DFT results

| formula | space group | method | result |
|---|---|---|---|
| monoclinic LiHg2(NO3)2 | C2/m | DFT-r2SCAN | formation energy -0.57 eV per atom |
| Ti2Mn2Fe2GaAl | P-4m2 | DFT-r2SCAN | bulk modulus 109 GPa |
| natrochalcite NaCu2H3S2O10 | - | DFT-HSE06 | theoretical least direct gap 4.26 eV |
| orthorhombic Cu6Zn5Ga | Cmmm | DFT-r2SCAN | resistivity times mean free path along worst axis 8.83 ×10⁻¹⁶ Ω m² |
| Ir3In2Sn2 | C2/m | DFT-r2SCAN | theoretical band gap 0.00 eV |
| orthorhombic Au2Zn3 | Fdd2 | DFT-r2SCAN | width of hyperbolic range 0.00 eV; mean interband ε2 from 800 to 2500 nm 66 |
| tetragonal Zr2Cu2Ga | P4/mbm | DFT-r2SCAN | electrons per atom (filled shells, Zr 4d) 3.1; band centre from the Fermi level (filled shells, Zr 4d) -1.90 eV; electrons per atom (filled shells, Cu 3d) 9.6; band centre from the Fermi level (filled shells, Cu 3d) -3.59 eV; electrons per atom (filled shells, Ga 4s) 1.2; band centre from the Fermi level (filled shells, Ga 4s) -6.75 eV |
| hexagonal Zr2Ga | P-62m | DFT-r2SCAN | magnetic moment 0.00 μB per atom |
| rhombohedral calcium orthotellurate | R3 | DFT-r2SCAN | mean Bader charge (Ca) 1.60 e; mean Bader charge (Te) 3.43 e; mean Bader charge (O) -1.37 e |
| tetragonal Cs3FeBr5 | I4/mcm | r2SCAN+U+rVV10 | nearest neighbours (Fe–Br) 2.45 Å; nearest neighbours (Cs–Br) 3.54 Å |
| NiRh2InB | P4/mmm | DFT-r2SCAN | elastic constant (C11) 388 GPa; elastic constant (C12) 128 GPa; elastic constant (C13) 117 GPa; elastic constant (C33) 346 GPa; elastic constant (C44) 65.0 GPa; elastic constant (C66) 82.1 GPa |
| tetragonal Sr5Zn3 | P4/mmm | DFT-r2SCAN | theoretical band gap 0.00 eV |
| tetragonal CeOBr | P4/nmm | r2SCAN+rVV10 | volume 20.7 Å³ per atom |
| rhombohedral BaPt6Ga12 | R-3m | DFT-r2SCAN | permittivity at 633 nm (ε1) -0.13; permittivity at 633 nm (ε2) 29 |
| trigonal TlHgIrCl6 | P312 | r2SCAN shifted to the HSE06 gap + spin-orbit coupling | theoretical onset above band gap 0.50 eV; onset of direct absorption at 10 per μm 3.52 eV; direct absorption at 589 nm 0.00 per μm; efficiency of an ideal solar cell 0.5 μm thick by direct absorption 4.2 % |
| monoclinic CsKZnI4 | P21/m | r2SCAN+rVV10 | formation energy -1.32 eV per atom |